We ran r2SCAN on Nd2CuAlO6 (P21/c) and found that its bulk modulus is 174 GPa. We ran r2SCAN on Mn4CaC3 (P4/mmm, tetragonal) and found that its computed band gap is 0.00 eV. When the (100) face of AlO4N (I-4, tetragonal) is calculated with r2SCAN+rVV10, the surface energy is 0.16 J/m2. We ran r2SCAN on YGe3N3 (P21/c, monoclinic) and found that its formation energy is -0.57 eV/atom.